r2SCAN run on LaHfNi4Al2 [P-6m2] finished: unscreened intraband plasma energy = 3.92 eV, lowest unscreened intraband plasma energy over electric-field directions = 2.18 eV, energy of the lowest plasmon mode = 13.88 eV, solar-weighted absorptance of an optically thick sample = 42 %, daylight transmission at 10 nm thickness = 27 %, spectral extent of optical hyperbolicity = 0.00 eV
r2SCAN+U run on rutile-type CoF2 finished: AFM ordering temperature (TN) = 28 K, T_ord (mean field) = 40 K, Weiss temperature = -55 K, magnon bandwidth W = 7.8 meV, maximum spin wave speed c_max = 2.6 km/s, spin-wave velocity along the slowest direction = 1.1 km/s [experiment: Néel temperature = 38 K (tetragonal), Curie-Weiss temperature = -52.7 K (rutile, magnetic susceptibility)]
r2SCAN run on ThAs [Pm-3m] finished: net magnetization = 0.14 T, spin polarisation at the Fermi level = 4 %
r2SCAN run on Li3Pa2USe6 [C2/m] finished: size of the spin moment per protactinium atom with spin-orbit interaction included = 1.25 μB, size of the spin moment per uranium atom with spin-orbit interaction included = 2.44 μB